First-principles data

| Formula | System | Functional | Remark | E_des(product) [eV] |
|---|---|---|---|---|
| hydroxylated α-cristobalite SiO2(101) with 4.9 single silanols per nm² | etch step (*O)3Si(OH) + HF(g) + H2O(g) → (*O)2SiF(OH) + *OH + H2O(g) (HF breaking the Si-O back bond, with H2O as the proton's relay), A = 1.63 nm² per surface cell | rev-vdW-DF2//r2SCAN+rVV10 | not checked against measurements; a better way to the gas may need less | 0.48 |